Crystal & Symmetry & Theory & Result \\
\hline
Ω-MoU2 & - & r2SCAN & resistivity at 300 K 53 μΩ cm \\
IrVO4 & I41md & r2SCAN+U & largest atomic moment 0.99 μB; magnetisation 0.35 T; size of the spin polarisation at Fermi level 40 %; lead of parallel spins over the best other order 17 meV per magnetic atom \\